In4NiCa (Cmcm, no. 63); DFT-PBEsol; E_f: -0.34 eV/atom